First-principles data

compound; symmetry; system; functional; remark; result
La2O3; C2/m; fluorine on the oxygen site (F_O) (6-fold site), under -1% of biaxial strain in the (11-20) plane, 1 in 18; GGA-PBEsol; doubtful; "net spin moment of the cell 0.330 μB; largest spin moment on one atom 0.019 μB"
Sc2Ga3AlN6; P2/m; neutral gallium vacancy defect (v_Ga) (site 2 of 2), 24-atom cell; GGA-PBEsol; doubtful: it relaxed to a cell whose proportions differ from the given one's by over 8%; "net spin moment of the cell 2.277 μB; largest spin moment on one atom 0.234 μB"
MgGeP2; I-42d; Nb substituting for Ge, 1 in 8; PBEsol+SOC; -; "net spin moment of the cell 0.997 μB; largest spin moment on one atom 0.517 μB; largest orbital moment on one atom, in size 0.020 μB"
delafossite YCuO2; R-3m; rhodium on the copper site (Rh_Cu), 25% Rh; vdW-DF-cx; -; net spin moment of the cell 2 μB
MgO2; Pa-3; manganese on the magnesium site (Mn_Mg), 1 in 16; MS0; -; "net spin moment of the cell 5 μB; largest spin moment on one atom 4.534 μB"
LiScTi2O6; Pmc2_1; zinc on the lithium site (Zn_Li), 1 in 4; r²SCAN+rVV10; -; "net spin moment of the cell 1 μB; largest spin moment on one atom 0.144 μB"
Tl2HgSiTe4; I-42m; neutral hydrogen at an interstitial site (H_i), 32-atom cell; vdW-DF-cx; doubtful: the moment doesn't fit the electron count, so bands are partly filled on this k-mesh; "net spin moment of the cell 0.627 μB; largest spin moment on one atom 0.110 μB"
Zn3Mo2O9; P2_1/m; silver on the molybdenum site (Ag_Mo) (site 2 of 2), 1 in 4; r²SCAN; -; "net spin moment of the cell 1 μB; largest spin moment on one atom 0.381 μB"
Na3TeH; P6_3/mmc; antimony on the tellurium site (Sb_Te), 1 in 6; mBJ; -; "net spin moment of the cell 1 μB; largest spin moment on one atom 0.296 μB"
Mg5ZnO6; P4/mmm; Ag substituting for Zn, 1 in 4; HLE17; doubtful; net spin moment of the cell 0.913 μB
Cd2HgZnS4; I-4; neutral mercury vacancy defect (v_Hg), 32-atom cell; DFT-LDA; doubtful; "net spin moment of the cell 0.238 μB; largest spin moment on one atom 0.021 μB"
α-Ga2O3; R-3c; zinc on the gallium site (Zn_Ga), 1 in 16; r²SCAN+D3(BJ); -; "net spin moment of the cell 1 μB; largest spin moment on one atom 0.108 μB"
Mg2CdZnO4; P4/mmm; neutral Zn vacancy, 32-atom cell; DFT-LDA; doubtful: the moment doesn't fit the electron count, so bands are partly filled on this k-mesh; "net spin moment of the cell 1.711 μB; largest spin moment on one atom 0.139 μB"
W2Mo3S2Se8; -; aluminum on the molybdenum site (Al_Mo) (site 3 of 3) in a sheet, 1 in 6; HSE; doubtful; net spin moment of the cell 1 μB
Cd8SeTe7; P3m1; chlorine on the selenium site (Cl_Se), 1 in 4; GGA-PBEsol; doubtful: the moment doesn't fit the electron count, so bands are partly filled on this k-mesh; "net spin moment of the cell 0.556 μB; largest spin moment on one atom 0.036 μB"
AgRhF4; P2_1/c; neutral rhodium vacancy defect (v_Rh), 24-atom cell; r²SCAN; doubtful; net spin moment of the cell 2.997 μB
La3NbO7; Cmcm; neutral niobium vacancy defect (v_Nb), 44-atom cell; SOGGA; -; "net spin moment of the cell 4.998 μB; largest spin moment on one atom 0.647 μB"
MgVO3; Cmcm; Se substituting for Mg, 1 in 8; r²SCAN+D3(BJ)-ATM; -; "net spin moment of the cell 6 μB; largest spin moment on one atom 0.782 μB"
CsCu3S2; P-3m1; arsenic on the sulfur site (As_S), 1 in 12; r²SCAN+D3(BJ); doubtful: the moment doesn't fit the electron count, so bands are partly filled on this k-mesh; "net spin moment of the cell 0.556 μB; largest spin moment on one atom 0.081 μB"
Sr3Bi2S4Te2; R-3m; potassium on the strontium site (K_Sr) (site 2 of 2), 1 in 9; HSE06+D3(BJ); doubtful; "net spin moment of the cell 0.500 μB; largest spin moment on one atom 0.163 μB"
Sc2V2GeSi; P4mm; neutral Sc vacancy (9-fold site), 24-atom cell; r²SCAN; doubtful; net spin moment of the cell 1.369 μB
MnHfAs2O8; I-4m2; neutral arsenic vacancy defect (v_As) (site 1 of 2), 36-atom cell; mTASK; not the ground state; "net spin moment of the cell 10 μB; largest spin moment on one atom 4.456 μB"
K2TaNbO6; Cm; neutral potassium vacancy defect (v_K) (site 1 of 2), 30-atom cell; r²SCAN; doubtful; "net spin moment of the cell 0.500 μB; largest spin moment on one atom 0.050 μB"
wolframite-type InTaO4; -; germanium on the indium site (Ge_In), 1 in 4; r²SCAN+rVV10; -; "net spin moment of the cell 1 μB; largest spin moment on one atom 0.246 μB"